DFT results

- bcc Fe, (110) face, 5.9 Å thick film: PBE (remark: doubtful: it includes the strain energy of another functional's geometry) surface energy 2.54 J/m2; vs expt.: Fe (δ, Im-3m): mean surface energy 2.22 J/m² (high temperature, near melting point)